BaCu(PO4)F (space group P212121) / r²SCAN and HSE06 / elastic constant (C44): 49.9 GPa / elastic constant (C55): 44.2 GPa / elastic constant (C66): 30.7 GPa
BiInTa2O8 (space group P-1) / DFT-r2SCAN / calculated band gap: 3.61 eV
Cu2CoSiO5 (space group C2/m) / r²SCAN+U and HSE06 / highest polar longitudinal frequency: 1006 cm-1
CuRu2(P2O7)2 (space group P-1), at 600 K / DFT-r2SCAN / cubic forces at classical thermal displacements percent of harmonic: 19 / four phonon percent of heat carrying phonons scattering: 34 / tunnelling percent of conductivity: 28
3R-MoSeS (space group R3m), at 600 K / r²SCAN+rVV10 / lattice thermal conductivity (a): 34 W/(m K) / lattice thermal conductivity (b): 34 W/(m K) / lattice thermal conductivity (c): 1.6 W/(m K)
ordered Ba0.5Sr0.5F2 (space group I41/amd) / DFT-r2SCAN / highest phonon frequency: 363 cm-1 / highest longitudinal phonon frequency at gamma: 363 cm-1 / mean phonon frequency: 197 cm-1 / Debye temperature of the mean phonon frequency: 378 K / widest phonon gap: 18 cm-1 / zero point energy: 36.7 meV/atom
Zn3Ga2Se6 (space group R3) / DFT-r2SCAN / elastic constant (C15): 0.0 GPa
kiddcreekite Cu6SnWS8, n-type carriers / HSE06 + SOC / highest power factor over relaxation time (300 K): 7.0 ×10¹⁰ W/(m K² s) / highest power factor over relaxation time (600 K): 11 ×10¹⁰ W/(m K² s) / highest power factor over relaxation time (900 K): 16 ×10¹⁰ W/(m K² s)
ScAlCO (space group P63mc) / DFT-r2SCAN / strongest infrared line: 600 cm-1 / strongest infrared line's intensity: 2639 km/mol / total infrared intensity: 6163 km/mol / highest polar longitudinal frequency: 826 cm-1
melilite-type Eu2MnSi2O7 / r²SCAN+U / vibrational free energy (50 K): 74 meV/atom / vibrational free energy (100 K): 71 meV/atom / vibrational free energy (200 K): 59 meV/atom / vibrational free energy (298 K): 40 meV/atom / vibrational free energy (600 K): -52 meV/atom / vibrational free energy (1000 K): -229 meV/atom
InGaAsP (space group R3m), positive charge carriers (holes) / r²SCAN + SOC (remark: The undoped crystal's own electrons and holes change the coefficient by 10 μV/K or more up to 10¹⁸ per cm³ at 600 K and up to 10¹⁹ at 900 K, and the second set's often at heavier doping and lower temperature too. Those values, of which some even have their sign reversed, hang on the gap, and on giving electrons and holes the same relaxation time. r2SCAN usually makes a gap too narrow. HSE06 gives these bands a gap of 0.61 eV) / highest power factor over relaxation time (300 K): 5.9 ×10¹⁰ W/(m K² s) / highest power factor over relaxation time (600 K): 19 ×10¹⁰ W/(m K² s) / highest power factor over relaxation time (900 K): 35 ×10¹⁰ W/(m K² s)
Ba2TmInSe5 (space group Cmc21) / r²SCAN+rVV10 / rms displacement at 298 K (Ba, a): 0.095 Å / rms displacement at 298 K (Ba, b): 0.112 Å / rms displacement at 298 K (Ba, c): 0.113 Å / rms displacement at 298 K (Tm, a): 0.091 Å / rms displacement at 298 K (Tm, b): 0.101 Å / rms displacement at 298 K (Tm, c): 0.099 Å
indium monoselenide (InSe) (space group I4/mmm), n-type carriers / r²SCAN + SOC (remark: The undoped crystal's own electrons and holes change the coefficient by 10 μV/K or more up to 10²⁰ per cm³ at 300 K, up to 10²⁰ at 600 K and up to 10²⁰ at 900 K, and the second set's often at heavier doping and lower temperature too. Those values hang on the overlap, and on giving electrons and holes the same relaxation time. r2SCAN can close a real gap. HSE06 gives these bands a gap of 0.13 eV) / highest power factor over relaxation time (300 K): 8.8 ×10¹⁰ W/(m K² s) / highest power factor over relaxation time (600 K): 25 ×10¹⁰ W/(m K² s) / highest power factor over relaxation time (900 K): 43 ×10¹⁰ W/(m K² s)
LiAlGe (space group F-43m), holes / r²SCAN + SOC (remark: The undoped crystal's own electrons and holes change the coefficient by 10 μV/K or more up to 10¹⁸ per cm³ at 300 K, up to 10¹⁹ at 600 K and up to 10²⁰ at 900 K, and the second set's often at heavier doping and lower temperature too. Those values hang on the gap, and on giving electrons and holes the same relaxation time. r2SCAN usually makes a gap too narrow. HSE06 gives these bands a gap of 0.35 eV) / Seebeck coefficient at 600 K (doping 1e+18 per cm³): 55 μV/K / Seebeck coefficient at 600 K (doping 1e+19 per cm³): 264 μV/K / Seebeck coefficient at 600 K (doping 1e+20 per cm³): 179 μV/K / Seebeck coefficient at 600 K (doping 1e+21 per cm³): 59 μV/K
Sr3Co2NbO9 (space group C2) / r²SCAN+U and HSE06 / elastic constant (C44): 55.5 GPa / elastic constant (C55): 81.2 GPa / elastic constant (C66): 54.0 GPa / elastic constant (C15): 14.1 GPa / elastic constant (C25): 8.8 GPa / elastic constant (C35): 5.8 GPa
FeGe4P4 (space group P1) / DFT-r2SCAN / refractive indices for light polarised (at θ = 44° from z and φ = −34° from x): 3.952 / refractive indices for light polarised (at θ = 79° from z and φ = 68° from x): 4.045 / refractive indices for light polarised (at θ = 48° from z and φ = 167° from x): 4.188